{"compound": "Y4Au3Al", "space_group": "Pmm2", "system": "Cu substituting for Au (site 1 of 3), 1 in 12", "method": "LDA", "density of states within about 0.4 eV of the Fermi level [states/eV per atom]": 0.893}
{"compound": "Mn5Fe", "space_group": "P-6m2", "method": "GGA-PBEsol", "density of states within about 0.4 eV of the Fermi level [states/eV per atom]": 1.096, "energy of mixing from Fe and Mn in the P6/mmm structure [meV/atom]": -21.37}
{"compound": "Mo₂Si", "space_group": "I4/mcm", "system": "point defect Ta_Mo, site fraction 1/16", "method": "HSE06", "density of states within about 0.4 eV of the Fermi level [states/eV per atom]": 0.529}
{"compound": "Sc₄CuTe", "space_group": "P2₁/m", "method": "MGGAC", "density of states within about 0.4 eV of the Fermi level [states/eV per atom]": 0.869}
{"compound": "YScSe₂", "space_group": "R-3m", "system": "point defect Te_Se, site fraction 1/14", "method": "LDA", "density of states within about 0.4 eV of the Fermi level [states/eV per atom]": 0.571}
{"compound": "HfRh₄Ga₃", "space_group": "P4/mmm", "system": "point defect Zn_Ga (site 2 of 3), site fraction 1/12", "method": "optB88-vdW", "density of states within about 0.4 eV of the Fermi level [states/eV per atom]": 0.352}
{"compound": "RhCr₃S₆", "space_group": "R-3", "method": "HSE06", "density of states within about 0.4 eV of the Fermi level [states/eV per atom]": 0.002, "largest spin moment on one atom [μB]": 2.901}
{"compound": "PdTi₂Ge₂", "space_group": "P4/mbm", "system": "point defect Pb_Ge, 25% Pb doping", "method": "r2SCAN+rVV10", "density of states within about 0.4 eV of the Fermi level [states/eV per atom]": 0.752}
{"compound": "Ta₄CoP", "space_group": "P4/mcc", "system": "point defect Hᵢ⁰, cell size N_atoms = 24", "method": "LDA", "density of states within about 0.4 eV of the Fermi level [states/eV per atom]": 0.707}
{"compound": "CuNi₅Te₈", "space_group": "I-4m2", "system": "point defect Zn_Ni (4-fold site), site fraction 1/10", "method": "r2SCAN+SOC", "density of states within about 0.4 eV of the Fermi level [states/eV per atom]": 0.608}
{"compound": "YbZn₂As₂", "space_group": "P-3m1", "method": "GGA-PBEsol", "remark": "doubtful", "density of states within about 0.4 eV of the Fermi level [states/eV per atom]": 2.304}
{"compound": "MnP-type NiSi", "system": "point defect V_Si⁰, cell size N_atoms = 32", "method": "optPBE-vdW", "density of states within about 0.4 eV of the Fermi level [states/eV per atom]": 0.292}
{"compound": "V3Fe4Ga", "space_group": "Pmmm", "method": "vdW-DF-cx", "density of states within about 0.4 eV of the Fermi level [states/eV per atom]": 1.136, "spin polarisation near the Fermi level [%]": 27.99, "largest spin moment on one atom [μB]": 1.471}
{"compound": "MgLa14Bi", "space_group": "P4/mmm", "system": "neutral La vacancy (site 5 of 5), 32-atom cell", "method": "rSCAN", "density of states within about 0.4 eV of the Fermi level [states/eV per atom]": 1.341}
{"compound": "1T-TaS₂", "space_group": "P-3m1", "system": "point defect Se_Ta, site fraction 1/9", "method": "LDA", "density of states within about 0.4 eV of the Fermi level [states/eV per atom]": 0.401}
{"compound": "CV₂", "space_group": "P-3m1", "system": "point defect Bi_V, 5.56% Bi doping", "method": "HSE06", "density of states within about 0.4 eV of the Fermi level [states/eV per atom]": 0.358}